Computed values

Task: estimate the LAK ΔSCF on r²SCAN geometries result for an In atom (with a share of the trapped electrons; neighbours O at 2.08, 2.21, 2.29 and 2.58 Å; nearest metal Ga at 2.59 Å; 3.55 Å from the defect) at interstitial H (charge -1; as a hydroxyl; nearest metals Zn at 2.4 Å, Zn at 2.5 Å, Ga at 2.5 Å, Ga at 2.5 Å and In at 2.8 Å) in glassy InGaZnO₄ (remark: not checked against measurements; a learned potential made the glass; metals trap two of the electrons, and in HSE06 such forms are almost never as stable as charge +1; without the cell's charged background, about 0.2 eV higher per unit of positive charge).
Answer: EB(In 3d) − ⟨EB(In 3d, defect-free film)⟩ -0.10 eV

Q: What does r²SCAN+rVV10 give for a short-circuited metal-ferroelectric-metal capacitor of P4mm BaTiO₃(001) with SrO-terminated SrRuO₃(001) as the metal (17 cation planes with TiO₂ outermost, ε_biaxial = -2.2%, SrRuO₃ (Pm-3m perovskite) strained to the film's in-plane cell, sharp-interface monodomain model, planes indexed across the film from the tail to the head of P) (remark: not checked against measurements)?
A: The polar cation–anion off-centring along the film normal in cation layer 7 is 0.16 angstrom, the polar cation–anion off-centring along the film normal in cation layer 8 is 0.14 angstrom, the polar cation–anion off-centring along the film normal in cation layer 9 is 0.16 angstrom, the polar cation–anion off-centring along the film normal in cation layer 10 is 0.14 angstrom, the polar cation–anion off-centring along the film normal in cation layer 11 is 0.16 angstrom and the polar cation–anion off-centring along the film normal in cation layer 12 is 0.14 angstrom.